Simulation summary

Within r2SCAN+rVV10 with HSE06 band edges, NaCl(110) (Fm-3m)/Cu₃NbSe₄(110) (P-43m), fit 2 is found to have a valence offset (film less substrate) of -2.88 eV and a conduction offset (film less substrate) of 1.66 eV.
Within r2SCAN+rVV10 with HSE06 band edges, NaCl(110) (Fm-3m)/SiGe(110) (F-43m), fit 2 is found to have a valence offset (film less substrate) of -4.01 eV and a conduction offset (film less substrate) of 1.66 eV.